DFT results

Pa₃Rh₃Sb₄ in I4̄3d; r2SCAN+rVV10; computed bandgap: 0.44 eV
Ca₅Cu₂Cd in I4/mcm; DFT (PBE); computed bandgap: 0.00 eV
CrTiCl₂F₄ in C2/c; r2SCAN+U; computed bandgap: 1.32 eV
sodium tetrafluoroaluminate in Cmcm; r2SCAN+rVV10; computed bandgap: 7.26 eV
BaCdO₂ in P4/mmm; HSE06 hybrid DFT; computed bandgap: 0.00 eV
cubic perovskite cesium magnesium fluoride; HSE06 hybrid DFT; computed bandgap: 9.12 eV
Na₂PdP₂ in P2₁/c; HSE06 hybrid DFT; computed bandgap: 0.60 eV
BiSbI2 in C2/m; HSE06 hybrid DFT; computed bandgap: 1.25 eV
NaZnAuS₂ in Pccm; HSE06 hybrid DFT; computed bandgap: 3.08 eV
Cs₃AuSe₂ in R3̄c; HSE06 hybrid DFT; computed bandgap: 2.86 eV
RaSnSe₂ in Cm; HSE06 hybrid DFT; computed bandgap: 1.09 eV
Ho4OsCu3 in Cm; r2SCAN meta-GGA (remark: 4f levels left out); computed bandgap: 0.00 eV